- Immm Li2PdO2(001)/P3_121 GeO2(10-10) stack: r2SCAN+rVV10 with HSE06 band edges valence offset (film less substrate) 3.59 eV, conduction offset (film less substrate) 1.36 eV
- I-42d CdSiAs2(101)/I-42d AgGaS2(101) stack: HSE06 (remark: this method missed its lab check) valence offset (film less substrate) 0.30 eV, conduction offset (film less substrate) -0.52 eV
- P4/nmm Bi2OS2(001)/P-3m1 SnSe2(0001) stack: r2SCAN+rVV10 with HSE06 band edges valence offset (film less substrate) 0.96 eV, conduction offset (film less substrate) 0.37 eV
- F-43m BP(110) on Pnma SnS(100): r2SCAN+rVV10 with HSE06 band edges (remark: this method missed its lab check) valence offset (film less substrate) 0.01 eV